Q: What does r²SCAN+rVV10 give for (001)-oriented polar orthorhombic HfO2 (space group Pca2_1) between short-circuited titanium-terminated TiN(111) electrodes (8 cation planes thick, rock-salt TiN strained to fit the film, abrupt single-domain model, polarization counted from cubic fluorite, with 1/2 O added for each outermost cation at its top interface, polarized away from the top interface, at the interface that the polarization points toward) (remark: not checked against measurements)?
A: The interplanar distance from the film's interfacial cation layer to the nearest electrode plane is 2.59 Å, the buckling of the first electrode layer is 0.26 Å, the areal charge density σ of the nearer electrode half from Bader analysis is 4.06 e/nm², the mean QTAIM charge of the outermost O atoms in the film is -1.34 e and the maximum protrusion of film oxygen beyond the film's outermost cations is 1.38 Å.

Task: estimate the r²SCAN+rVV10 result for a short-circuited Mo(110)/Hf0.5Zr0.5O2(001)/Mo(110) capacitor with a polar Pca2_1 film (8 cation planes thick, ordered alloy, bcc Mo strained to fit the film, abrupt single-domain model, polarization counted from cubic fluorite, with Zn in place of all the outermost cations and 1 O removed for each outermost cation at its top interface, polarized toward the top interface, at the interface that the polarization points away from) (remark: not checked against measurements; the film became distorted at an interface).
Answer: interplanar distance from the film's interfacial cation layer to the nearest electrode plane 2.79 Å, buckling of the first electrode layer 0.28 Å, areal charge density σ of the nearer electrode half from Bader analysis 3.15 e/nm², mean QTAIM charge of the outermost O atoms in the film -1.25 e and maximum protrusion of film oxygen beyond the film's outermost cations 1.48 Å

Task: estimate the r²SCAN+rVV10 result for the Pt(111)/Pca2_1-Hf0.5Zr0.5O2(111)/Pt(111) junction in short circuit (6 cation planes thick, ordered alloy, fcc Pt strained to fit the film, abrupt single-domain model, polarization counted from cubic fluorite, with 1/2 O removed for each outermost cation at its top interface, polarized away from the top interface, at the interface that the polarization points toward) (remark: not checked against measurements).
Answer: interplanar distance from the film's interfacial cation layer to the nearest electrode plane 2.73 Å, buckling of the first electrode layer 0.36 Å, areal charge density σ of the nearer electrode half from Bader analysis -1.69 e/nm², mean QTAIM charge of the outermost O atoms in the film -1.22 e and maximum protrusion of film oxygen beyond the film's outermost cations 0.82 Å

Q: What does r²SCAN+rVV10 give for a shorted MFM stack of RuAl(110)/o-Hf0.5Zr0.5O2(001) (Pca21)/RuAl(110) (8 cation planes thick, ordered alloy, CsCl-type RuAl strained to fit the film, abrupt single-domain model, polarization counted from cubic fluorite, with 1/2 O added and 1/2 H added for each outermost cation at its top interface, polarized toward the top interface, at the interface that the polarization points toward) (remark: not checked against measurements)?
A: The interplanar distance from the film's interfacial cation layer to the nearest electrode plane is 2.67 Å, the buckling of the first electrode layer is 0.31 Å, the areal charge density σ of the nearer electrode half from Bader analysis is 5.43 e/nm², the mean QTAIM charge of the outermost H atoms in the film is -0.43 e, the mean QTAIM charge of the outermost O atoms in the film is -1.35 e and the maximum protrusion of film hydrogen beyond the film's outermost cations is 1.33 Å.

Task: estimate the r²SCAN+rVV10 result for a shorted capacitor of wurtzite Al0.67Sc0.33N (0001) between Ti-ended TiN(111) electrodes (8 cation planes thick, ordered alloy with zigzag chains of the rarer cation, rock-salt TiN strained to fit the film, abrupt single-domain model, with Al in place of all the outermost cations at its top interface, polarized toward the top interface, at the interface that the polarization points toward) (remark: not checked against measurements; the electrode is strained by up to 5.6%).
Answer: interplanar distance from the film's interfacial cation layer to the nearest electrode plane 2.60 Å, buckling of the first electrode layer 0.06 Å, areal charge density σ of the nearer electrode half from Bader analysis 0.60 e/nm², mean QTAIM charge of the outermost N atoms in the film -2.34 e and maximum protrusion of film nitrogen beyond the film's outermost cations -0.50 Å

Q: What does r²SCAN+rVV10 give for a short-circuited Mo(110)/ZrO2(001)/Mo(110) capacitor with a polar Pca2_1 film (8 cation planes thick, bcc Mo strained to fit the film, abrupt single-domain model, polarization counted from cubic fluorite, with 1/2 N added for each outermost cation at its top interface, polarized toward the top interface, at the interface that the polarization points away from) (remark: not checked against measurements)?
A: The interplanar distance from the film's interfacial cation layer to the nearest electrode plane is 2.77 Å, the buckling of the first electrode layer is 0.26 Å, the areal charge density σ of the nearer electrode half from Bader analysis is 2.95 e/nm², the mean QTAIM charge of the outermost O atoms in the film is -1.25 e and the maximum protrusion of film oxygen beyond the film's outermost cations is 1.48 Å.

Q: What does r²SCAN+rVV10 give for a shorted capacitor of tetragonal (P4mm) BaTiO3 (001) on SrO-ended SrRuO3(001) and under SrO-ended SrVO3(001) (17 cation planes thick, ending in TiO2, cubic perovskite SrRuO3 and cubic perovskite SrVO3 strained to fit the film, abrupt single-domain model, polarized away from the top interface, at the interface that the polarization points away from) (remark: not checked against measurements)?
A: The interplanar distance from the film's interfacial cation layer to the nearest electrode plane is 2.00 Å, the buckling of the first electrode layer is 0.11 Å, the areal charge density σ of the nearer electrode half from Bader analysis is 1.81 e/nm², the mean QTAIM charge of the outermost O atoms in the film is -1.31 e and the maximum protrusion of film oxygen beyond the film's outermost cations is 0.14 Å.

Task: estimate the r²SCAN+rVV10 result for a T-phase (P4mm) KNbO3 (001) layer between two grounded Au (001) contacts (16 cation planes thick, ending in NbO2 below and KO above, fcc Au strained to fit the film, abrupt single-domain model, polarized toward the top interface, reached by spontaneous reversal from the opposite polarity, at the interface that the polarization points away from) (remark: not checked against measurements).
Answer: interplanar distance from the film's interfacial cation layer to the nearest electrode plane 2.95 Å, buckling of the first electrode layer 0.11 Å, areal charge density σ of the nearer electrode half from Bader analysis -0.05 e/nm², mean QTAIM charge of the outermost O atoms in the film -1.21 e and maximum protrusion of film oxygen beyond the film's outermost cations 0.22 Å

Q: What does r²SCAN+rVV10 give for a short-circuited Ru(0001)/HfO2(111)/Ru(0001) capacitor with a polar Pca2_1 film (6 cation planes thick, hcp Ru strained to fit the film, abrupt single-domain model, polarization counted from cubic fluorite, with 1/2 H added for each outermost cation at its top interface, polarized toward the top interface, at the interface that the polarization points away from) (remark: not checked against measurements)?
A: The interplanar distance from the film's interfacial cation layer to the nearest electrode plane is 2.90 Å, the buckling of the first electrode layer is 0.14 Å, the areal charge density σ of the nearer electrode half from Bader analysis is 1.28 e/nm², the mean QTAIM charge of the outermost O atoms in the film is -1.24 e and the maximum protrusion of film oxygen beyond the film's outermost cations is 0.98 Å.